Computed values

Crystal	Space group	Theory	Formation energy [eV/atom]
Na3SbSe3	P213, no. 198	r²SCAN+rVV10	-1.0